When Ti-site Bi (BiTi) in titanium nitride (TiN) (substitution level 1/16) is calculated with DFT-LDA (remark: doubtful: it includes the strain energy of another functional's geometry), the energy of substitution is 9.85 eV. We ran MACE-MPA-0 (machine-learned potential) on Ga-site Si (SiGa) in CuPt-ordered In0.5Ga0.5As (substitution level 1/7) and found that its energy of substitution is 1.11 eV. We ran DFT (PBE) on Ti substituting for Cr in Cr [Im-3m] (1 in 32) (remark: doubtful) and found that its energy of substitution is -0.13 eV. We ran PW91 on Na-site Li (LiNa) in Na2CaOF2 [P4/mmm, No. 123] (substitution level 1/8) and found that its energy of substitution is -0.36 eV. When Zr substituting for Hf in TiHfCN [R3m] (1 in 7) is calculated with r2SCAN meta-GGA (remark: doubtful), the energy of substitution is 0.26 eV. We ran r2SCAN meta-GGA on substitutional In (InTi) in alpha-titanium (substitution level 1/36) and found that its energy of substitution is -0.51 eV. When In substituting for Mg (site 2 of 2) in Mg2Zn3S5 [R3m] (1 in 8) is calculated with AM05 (remark: doubtful: it includes the strain energy of another functional's geometry), the energy of substitution is 2.81 eV. When Ge-site Al (AlGe) in WMoGeSi3 [P4mm, No. 99] (substitution level 1/4) is calculated with DFT (PBE), the energy of substitution is -0.59 eV. When As-site Ge (GeAs) in Ba2Mn3As2O2 [I-4m2, No. 119] (substitution level 1/8) is calculated with DFT (PBE) (remark: doubtful: it includes the strain energy of another functional's geometry), the energy of substitution is 0.88 eV. We ran optB88-vdW on Sn-site In (InSn) in Hf2SnTe6 [P-3m1, No. 164] (substitution level 1/4) (remark: doubtful: it includes the strain energy of another functional's geometry) and found that its energy of substitution is -0.23 eV. We ran DFT (PBEsol) on Fe substituting for Cu in θ-Al2Cu [I4/mcm] (1 in 8) and found that its energy of substitution is -0.26 eV. When Ti-site Mg (MgTi) in TiCrB4 [P6/mmm, No. 191] (substitution level 1/4) is calculated with r2SCAN meta-GGA, the energy of substitution is 3.10 eV. When Cd-site Al (AlCd) in H2CdO2 [P-3m1, No. 164] (ε_biaxial = +1%, strain plane (0001) in the ordered-cell basis, doping level 1/6) is calculated with DFT-LDA, the energy of substitution is -3.14 eV. We ran vdW-DF-cx on Zr-site Bi (BiZr) in Ba2ZrSnO6 [P4/mmm, No. 123] (substitution level 1/4) (remark: doubtful: it includes the strain energy of another functional's geometry) and found that its energy of substitution is 8.99 eV. When N-site C (CN) (next to 4 Sc and 2 Y) in YSc3AlN5 [Cm, No. 8] (substitution level 1/15) is calculated with MACE-MPA-0 (machine-learned potential), the energy of substitution is 3.52 eV. When Nb-site vanadium in TaNb2P3 [P-6m2, No. 187] (substitution level 1/8) is calculated with DFT (PBE), the energy of substitution is 0.65 eV. When Ag-site Li (LiAg) (site 2 of 3) in AuAg5 [P-3m1, No. 164] (substitution level 1/20) is calculated with DFT (PBEsol), the energy of substitution is -0.53 eV. When C-site N (NC) in ordered Hf0.5Ti0.5C [R-3m, No. 166] (substitution level 1/14) is calculated with r2SCAN meta-GGA, the energy of substitution is -2.29 eV. We ran DFT (PBE) on Se-site Br (BrSe) (site 1 of 2) in KNaLi2Se2 [P4mm, No. 99] (substitution level 1/8) and found that its energy of substitution is 0.92 eV. We ran DFT (PBE) on Cl substituting for Te in Cd3HgTe4 [P-43m] (1 in 16) (remark: doubtful: it includes the strain energy of another functional's geometry) and found that its energy of substitution is 0.01 eV. When Al-site Sn (SnAl) (site 1 of 2) in InAl2As3 [P3m1, No. 156] (in-plane biaxial strain of -1%, (0001) orientation (pseudocubic {111}), 1-in-8 substitution) is calculated with PET-OMat-S+D3(BJ) (machine-learned potential), the energy of substitution is 1.13 eV. When B substituting for C (site 1 of 2) in Zr5Al2C3 [C2/m] (1 in 9) is calculated with DFT (PBEsol), the energy of substitution is 1.30 eV. When B-site S (SB) in AlB2-type yttrium diboride (substitution level 1/16) is calculated with MACE-MPA-0 (machine-learned potential), the energy of substitution is 0.31 eV. We ran DFT (PBE) on Cl substituting for S in zinc-blende ZnS [F-43m] (1 in 16) (remark: doubtful: it includes the strain energy of another functional's geometry) and found that its energy of substitution is 1.68 eV. We ran r2SCAN meta-GGA on Cd-site Li (LiCd) in ordered Cd0.5Hg0.5Te [P-4m2, No. 115] (substitution level 1/8) (remark: doubtful) and found that its energy of substitution is -0.27 eV. When O-site Cl (ClO) (next to 3 Sn) in HfSnO4 [P-3m1, No. 164] (substitution level 1/16) is calculated with MACE-MPA-0+D3(BJ) (machine-learned potential), the energy of substitution is 1.52 eV. We ran SevenNet-l3i5 (machine-learned potential) on C-site B (BC) in Nb2CP [P63/mmc, No. 194] (substitution level 1/8) and found that its energy of substitution is -0.10 eV. We ran SCAN on Sr-site Pb (PbSr) in tausonite (strontium titanate) (substitution level 1/8) (remark: doubtful: it includes the strain energy of another functional's geometry) and found that its energy of substitution is 4.94 eV. We ran vdW-DF-cx on Mo-site vanadium in ordered W0.5Mo0.5Si2 [Fddd, No. 70] (substitution level 1/4) (remark: doubtful: it includes the strain energy of another functional's geometry) and found that its energy of substitution is 0.06 eV. When O substituting for N (site 1 of 6) in InGaAl4N6 [Cm] (1 in 24) is calculated with MACE-MPA-0 (machine-learned potential), the energy of substitution is -2.35 eV. When W-site Nb (NbW) in ordered W0.5Mo0.5Se2 [P-3m1, No. 164] (substitution level 1/6) is calculated with DFT (PBE) (remark: doubtful: it includes the strain energy of another functional's geometry), the energy of substitution is -0.84 eV. When Ga substituting for Ge in GeSi2C2Sn [I-4m2] (1 in 5) is calculated with DFT (PBEsol), the energy of substitution is 0.17 eV.